amorphous InGaZnO4 (cooled at 3 K/ps), O atom (bonded to 1 In, 2 Ga and 1 Zn; 2.81 Å from the defect) at an O vacancy (charge 0; the missing O was bonded to 1 In, 1 Ga and 2 Zn; nearest metals In at 1.5 Å, Ga at 1.8 Å, Zn at 2.2 Å, Zn at 2.7 Å and Ga at 3.5 Å); r2SCAN (remark: not checked against measurements; a learned potential made the glass; includes a lasting rearrangement of the glass; with the core hole its sign may differ); initial-state contribution to the O 1s binding energy shift from the average over O atoms in the defect-free film: 0.27 eV; initial-state O 1s core-level shift (CLS) from the same atom's binding energy in the pristine structure: 0.16 eV